{"formula": "Y4Ni6Al23", "sg": "C2/m", "xc": "r2SCAN", "V/N [Å³/atom]": 16.2}